Computed values

- BeZn3S4 [#215]: MGGAC conduction-band effective mass 0.63 m_0